compound	case	method	remark	result
gaseous ReO2F2⁺	cation of: difluorodioxorhenium	ωB97M-V//ωB97X-D3(BJ)	-	multiplicity of the most stable spin state 1
fluorinated α-phase Al₂O₃(0001) with 15.3 F per square nanometre	reaction Al* + F* + CF3COOH(g) → Al(CF3COO)* + HF(g) at a top Al atom (originally bonded to 3 O and 3 F), in-plane supercell area: 1.37 nm2	ωB97M-V//r2SCAN+rVV10	not checked against measurements	ligand uptake energy (negative = exothermic) 0.74 eV